Calculations on rhombohedral potassium gadolinium sulfide (KGdS<sub>2</sub>) (R-3m) with r2SCAN+rVV10 yield a mean Bader charge (K) of 0.80 e, a mean Bader charge (Gd) of 1.94 e and a mean Bader charge (S) of -1.37 e.
With r2SCAN, we obtain for orthorhombic intermetallic V<sub>6</sub>WMo (Amm2) a states at the Fermi level of 1.10 per eV per atom.